At the r²SCAN level, Be on Si's site in 4H-SiC (P63mc) (4H polytype, charge 0, C1 symmetry, atom: the defect's Be, with 4 C as neighbours) (remark: the ground state's spin is unsure) shows a largest eigenvalue of the on-site force-constant matrix (all other atoms held fixed) of 11.1 eV/Å², a middle eigenvalue of the on-site force-constant matrix with all other atoms held fixed of 4.39 eV/Å² and an on-site force constant along the softest direction (all other atoms fixed) of 2.98 eV/Å².
According to r²SCAN, a nearest-neighbor Hᵢ–Oᵢ pair in cubic yttria (Ia-3) (charge +1, C1 symmetry, atom: the defect's H, with 1 O and 3 Y as neighbours) (remark: the structure may be metastable in r2SCAN) has a largest eigenvalue of the on-site force-constant matrix (all other atoms held fixed) of 38.4 eV/Å², a middle eigenvalue of the on-site force-constant matrix with all other atoms held fixed of 3.31 eV/Å², an on-site force constant along the softest direction (all other atoms fixed) of 2.46 eV/Å² and an EZP(H) − EZP(D) in the harmonic approximation of 88 meV.
At the r²SCAN level, a nearest-neighbor Oᵢ–Oᵢ pair in orthorhombic hafnia (Pca2₁) (charge +2, at a 3-fold site of O, C1 symmetry, atom: the O with the shortest nearest-neighbour distance of the defect's 3, with 1 O and 4 Hf as neighbours) shows a largest eigenvalue of the on-site force-constant matrix (all other atoms held fixed) of 34.0 eV/Å², a middle eigenvalue of the on-site force-constant matrix with all other atoms held fixed of 14.0 eV/Å² and an on-site force constant along the softest direction (all other atoms fixed) of 5.17 eV/Å².
At the r²SCAN level, a nearest-neighbor Si_{As}–Liᵢ pair in zinc blende gallium(III) arsenide (F-43m) (charge 0, C3v symmetry, atom: the defect's Si, with 4 Ga and 1 Li as neighbours) shows a largest eigenvalue of the on-site force-constant matrix (all other atoms held fixed) of 15.5 eV/Å², a middle eigenvalue of the on-site force-constant matrix with all other atoms held fixed of 11.0 eV/Å² and an on-site force constant along the softest direction (all other atoms fixed) of 10.9 eV/Å².